formula & symmetry & case & theory & remark & result \\
\hline
Si & No. 227 & (310)-oriented surface, 18.1 Å thick slab, stepped cut, 10.18 × 10.18 Å surface cell, γ = 115°, Si atom 0.90 Å below the topmost atom on one of the two faces & r2SCAN & - & Bader charge 0.04 e; shortest Si-Si distance 2.26 Å \\
MoC & No. 187 & (10$\bar{1}$0)-oriented surface, WC-structured slab, 17.7 Å thick, cut with steps, 5.64 by 5.82 Å periodic cell, on one of the two faces, the Mo atom 0.67 Å below the topmost atom & r2SCAN & - & Bader charge 1.29 e; shortest Mo-C distance 2.054 Å \\
CoAl & No. 221 & (111)-oriented surface, 16.3 Å thick slab, stepped cleavage, 3.99 × 6.91 Å surface cell, Co atom 1.45 Å below the topmost atom & r2SCAN & - & Bader charge -2.28 e; shortest Co-Al distance 2.383 Å \\
MoP & No. 187 & (10$\bar{1}$0)-oriented surface, WC structure type, 16.8 Å thick slab, 1.87 Å interplanar cut, P/Mo terminations, 6.36 Å × 6.47 Å reconstructed cell, P atom 0.90 Å below the outermost atom on the Mo-terminated surface & r2SCAN & r2SCAN probably overstates the clean faces' magnetism & Bader charge -0.82 e; shortest P-Mo distance 2.407 Å \\
ZnS & No. 186 & (0001)-oriented surface, wurtzite, 18.8 Å thick slab, stepped cleavage in a 7.62 × 7.62 Å surface cell with a 60° cell angle, S atom 0.11 Å beneath the topmost atom of one of the two surfaces & r2SCAN & may depend on the slab's thickness & Bader charge -0.96 e; shortest S-Zn distance 2.338 Å \\
ZrSi2 & Cmcm & (010) surface, C49 structure, axes c < a < b, 22.3 Å slab, with a stepped cut in a cell of 3.67 × 7.37 Å, on one of the slab's two faces, for the Zr atom 2.27 Å below the outermost atom & r2SCAN & - & Bader charge 1.41 e; shortest Zr-Si distance 2.697 Å \\